[HSE06] Ba₂SnTe₃ (#44): calculated energy band gap = 2.29 eV